Computed values

| compound | system | functional | remark | isotropic hyperfine constant a of yttrium-89 [MHz] | ⁸⁹Y dipolar hyperfine coupling constant T (A∥ = A_iso + 2T) [MHz] |
|---|---|---|---|---|---|
| C-type yttrium(III) oxide | N incorporated on the O sublattice (NO), charge 0, spin 1/2, about C1 symmetry, nucleus: Y with 5 O at 2.26 to 2.32 Å and 1 N at 2.29 Å, 2.29 Å from the atom with the most spin | r2SCAN on HSE06 geometries | the isotropic part lacks core polarization | 9.03 | -0.17 |